When the removal of one surface atom as IrF(g) on F/Ir(111) with 11.8 F atoms nm⁻² adsorbed on the originally clean surface (0.76 nm² slab cell) is calculated with rev-vdW-DF2//r²SCAN+rVV10 (remark: not checked against measurements; an upper bound), the E_removal (easiest site found, any ligands from the surface) is 7.45 eV.
When the removal of one surface atom as Ni(g) on initially clean NiSi(010) (Pnma setting, b the shortest axis) after adsorption of 14.2 Cl/nm² (1.13 nm² slab cell) is calculated with r²SCAN+rVV10 (remark: not checked against measurements; a rebuilt layer, which a real surface needn't reach; an upper bound; the starting surface has a lower form), the E_removal (easiest site found, any ligands from the surface) is 5.33 eV.
When the removal of one surface atom as H2O(g) on rearranged F-containing amorphous HfO2 after adsorption of 1.7 HF/nm² (1.20 nm² slab cell) is calculated with RPBE//r²SCAN+rVV10 (remark: not checked against measurements; a rebuilt layer, which a real surface needn't reach; an upper bound; one patch of a glass that a learned potential made), the E_removal (easiest site found, any ligands from the surface) is 0.69 eV.
We ran HSE06//r²SCAN+rVV10 on the removal of one surface atom as SiF(g) on H-capped Si(100)-(2×1) dimer surface, one H per dimer atom, after F substitution of 0.8 H per square nanometre (1.18 nm² slab cell) (remark: not checked against measurements; an upper bound) and found that its E_removal (easiest site found, any ligands from the surface) is 6.17 eV.
When the removal of one surface atom as GaCl3(g) on rearranged OH-bearing amorphous InGaZnO4 surface at an adsorbed HCl coverage of 6.9 nm⁻² (1.16 nm² slab cell) is calculated with r²SCAN+rVV10 (remark: not checked against measurements; a rebuilt layer, which a real surface needn't reach; an upper bound; one patch of a glass that a learned potential made), the E_removal (easiest site found, any ligands from the surface) is 4.80 eV.
When the removal of one surface atom as InCl(g) on Cl-adsorbed InP(110) (θ = 1.4 Cl/nm², initially adsorbate-free surface) (1.47 nm² slab cell) is calculated with RPBE//r²SCAN+rVV10 (remark: not checked against measurements; an upper bound), the E_removal (easiest site found, any ligands from the surface) is 1.48 eV.
We ran rev-vdW-DF2//r²SCAN+rVV10 on the removal of one surface atom as Cu(g) on N/Cu(111) with 13.7 N atoms nm⁻² adsorbed on the originally clean surface (0.66 nm² slab cell) (remark: not checked against measurements; a rebuilt layer, which a real surface needn't reach; an upper bound) and found that its E_removal (easiest site found, any ligands from the surface) is 3.53 eV.
We ran r²SCAN+rVV10 on the removal of one surface atom as AlF3(g) on fluorinated α-Al2O3(0001), with 15.3 bridging F per nm², after replacing 2.9 O per nm² by 2 F each (1.37 nm² slab cell) (remark: not checked against measurements; a rebuilt layer, which a real surface needn't reach; an upper bound) and found that its E_removal (easiest site found, any ligands from the surface) is 2.94 eV.
When the removal of one surface atom as RhO2(g) on O/Rh(100) with 3.5 O atoms nm⁻² adsorbed on the originally clean surface (1.15 nm² slab cell) is calculated with r²SCAN+rVV10 (remark: not checked against measurements; an upper bound; its electronic state is in doubt), the E_removal (easiest site found, any ligands from the surface) is 7.49 eV.
When the removal of one surface atom as NH3(g) on rearranged form of amorphous Si3N4 with NH2 and NH, after adsorbing 6.9 HF per nm² (1.16 nm² cell) is calculated with r²SCAN+rVV10 (remark: not checked against measurements; a rebuilt layer, which a real surface needn't reach; an upper bound; one patch of a glass that a learned potential made), the E_removal (easiest site found, any ligands from the surface) is 0.50 eV.
We ran rev-vdW-DF2//r²SCAN+rVV10 on the removal of one surface atom as WF4(g) on initially bare W(110), after adsorbing 21.2 F per nm² (0.85 nm² cell) (remark: not checked against measurements; a rebuilt layer, which a real surface needn't reach; an upper bound) and found that its E_removal (easiest site found, any ligands from the surface) is 4.03 eV.
When the removal of one surface atom as TaCl5(g) on (100) face of cubic TaN carrying 7.8 adsorbed chlorine atoms per nm², with no adsorbates beforehand (0.77 nm² slab cell) is calculated with RPBE//r²SCAN+rVV10 (remark: not checked against measurements; an upper bound; r2SCAN+rVV10's magnetism here may be an artefact; the starting surface has a lower form), the E_removal (easiest site found, any ligands from the surface) is 2.02 eV.